DFT results

[DFT (PBEsol)] SrY2Se4 (strontium yttrium selenide) (P2/m): E_form = -2.0 eV atom⁻¹
[DFT (PBEsol)] BaSc4O7 (barium scandium oxide) (Pmmn): E_form = -3.4 eV atom⁻¹
[optB88-vdW] WCo7 (Fm-3m) (remark: doubtful: it includes the strain energy of another functional's geometry): E_form = 0.0 eV atom⁻¹
[DFT (r2SCAN)] Al3BN2P2 (P3m1): E_form = -0.8 eV atom⁻¹
[TM] CaLi2Ga intermetallic (Fm-3m): E_form = -0.2 eV atom⁻¹
[hybrid DFT (HSE06)] VRe (R-3m) (remark: doubtful: it includes the strain energy of another functional's geometry): E_form = -0.1 eV atom⁻¹
[MACE-MPA-0 (machine-learned potential)] RuCo2CuAl4 intermetallic (R-3m): E_form = -0.5 eV atom⁻¹
[PET-OMAD-S (machine-learned potential)] Sn2GeSiN4 (I-4): E_form = -0.1 eV atom⁻¹